Calculated properties

At the PBEsol at r²SCAN's lattice level, F on the O site in monoclinic Ga2O3 (Cs-symmetric center with net charge +1 at a 3-coordinated oxygen position) shows a length of the shortest F–Ga bond at the defect center of 1.939 Å.